Computed values

r²SCAN+rVV10 with HSE06 band edges gives a Sc antisite on the Y site in Sc1 Se3 Y1 (No. 12) (Δμ at the growth limit of lowest defect ΔHf) a midgap formation energy of -0.02 eV.
r²SCAN with HSE06 band edges gives interstitial H in Zn3TeS2 (Cc) (in the growth that favours it most) a midgap formation energy of 1.97 eV.
r²SCAN+rVV10 with HSE06 band edges predicts that Te vacancy in Cu2Al2Te3Se (C2) (site 2a at 0 0.74 0, in the growth that favours it most) (remark: further charges may be stable) has a midgap formation energy of 2.82 eV.
r²SCAN+rVV10 with HSE06 band edges predicts that a Hg vacancy in Ba1 Hg1 Se2 (No. 26) (2b site (0.5, 0.14, 0.51), under growth conditions most favorable to the defect) has a midgap formation energy of 1.12 eV.